Computed values

| Crystal | Space group | System | Theory | Isomer shift against Ir metal (Ir) [mm/s] | Quadrupole splitting (Ir) [mm/s] | Field gradient Vzz (Ir) [×10²¹ V/m²] | Field gradient's asymmetry (Ir) |
|---|---|---|---|---|---|---|---|
| Sr-Ca-Ir compound Sr3Ca2Ir | #15 | 193Ir Mössbauer resonance | r²SCAN+rVV10 | 2.76 | -0.63 | -4.05 | 0.08 |
| Mg-Co-Ir-Ga compound MgCoIrGa | #216 | 193Ir Mössbauer resonance | r²SCAN | 0.07 | -0.02 | -0.124 | 0.00 |
| YBi2IrO8 | Cmmm | 193Ir Mössbauer spectrum | r²SCAN | 0.05 | 1.00 | 6.47 | 0.13 |
| Ba2IrIn | Cm | 193Ir Mössbauer spectrum | r²SCAN+rVV10 | 1.12 | -4.64 | -26.2 | 0.97 |